* Mg2Au2Ga (space group Immm): PET-OMat-S (machine-learned potential) minimum optical phonon frequency ω_min at the Γ point (imaginary modes negative) 13.41 1/cm
* trigonal Pb3SeTe2 (space group P-3m1, No. 164): DSH calculated band-gap energy 0.91 eV
* monoclinic CrTiN2 (space group Pm, No. 6), in the unit cell of CrWN2: OFR2 calculated band-gap energy 0.00 eV
* rhombohedral Ni2CuIn4 (space group R-3m, No. 166): r²SCAN formation energy -0.06 eV per atom
* Au4Cu3Hg (space group I4/mmm), on the lattice of Au4Cu3Zn: GGA-PBEsol average DOS within approximately ±0.2 eV of the Fermi level 0.287 states/eV per atom
* trigonal Li2Ta2Se3S (space group P3m1, No. 156): GGA-PBEsol c13 42.00 GPa, c33 119.0 GPa, c44 48.68 GPa, Poisson's ratio (Hill) 0.219, longitudinal wave velocity of the polycrystalline aggregate 4.440 km s⁻¹, transverse wave speed cT in a polycrystalline solid 2.664 km s⁻¹
* LiAs3O8 (space group C2/m), +3% biaxial strain in the (001) plane, other dimensions held: HSE calculated band-gap energy 2.72 eV
* tetragonal RbGeO (space group I4/mmm, No. 139), at p = 2 GPa: GGA-PBEsol average DOS within approximately ±0.2 eV of the Fermi level 0.186 states/eV per atom
* trigonal InAl5P2As4 (space group P3m1, No. 156): GFN1-xTB (tight binding) volume 22.3 Å^3/atom
* La2ScSn2 (space group Immm): HSE Debye temperature (elastic) 276.3 K
* rhombohedral Cd4SSe2Te (space group R3m, No. 160): HSE calculated band-gap energy 0.00 eV
* trigonal ordered Si1.5Sn0.5C (space group P3m1, No. 156), at p = 12 GPa: r²SCAN (V − V0)/V0 -7.707 %
* orthorhombic Ti3TaCo4Al4 (space group Pmm2, No. 25): MACE-MPA-0 (machine-learned potential) (remark: doubtful: it relaxed to a cell whose proportions differ from the given one's by over 8%) volume 13.9 Å^3/atom
* orthorhombic Li6TaBiO8 (space group Fmm2, No. 42): GGA-PBEsol calculated band-gap energy 2.06 eV
* rhombohedral La2PdZnO6 (space group R-3, No. 148): HSE formation energy -2.28 eV per atom
* Zr3Co4Ge2Si2 (space group Immm): r²SCAN formation energy -0.72 eV per atom
* hexagonal CsSrCO3F (space group P-6m2, No. 187), ε_biax = -3% in the (11-20) plane, all other strains zero: DFT-LDA calculated band-gap energy 4.37 eV
* rutile MgF2 (space group P42/mnm, No. 136): CHGNet 0.3.0 (machine-learned potential) minimum optical phonon frequency ω_min at the Γ point (imaginary modes negative) 87.69 1/cm
* tetragonal Mn4Co2PbSi (space group P-4m2, No. 115): GGA-PBEsol (remark: doubtful) magnetic moment per atom 0.37 μ_B/atom
* La2Rh4FeSb3 (space group P-4m2), on the lattice of La2Rh4FeAs3: AM05 average DOS within approximately ±0.2 eV of the Fermi level 0.614 states/eV per atom, spin polarization ratio near the Fermi energy -11.04 %, largest atomic spin magnetic moment 2.694 μ_B
* trigonal RuIr6Ag3 (space group P3m1, No. 156): MACE-MPA-0 (machine-learned potential) minimum optical phonon frequency ω_min at the Γ point (imaginary modes negative) 17.80 1/cm
* tetragonal Rb2NiF5 (space group P4/mmm, No. 123), AFM, alternating (110) planes: r²SCAN volume 17.9 Å^3/atom
* W5Ta4Co (space group P4/mmm), on the lattice of Nb5Ta4Co: SOGGA11 magnetic moment per atom 0.16 μ_B/atom
* tetragonal BiScOS2 (space group P4/nmm, No. 129): DFT-LDA calculated band-gap energy 0.00 eV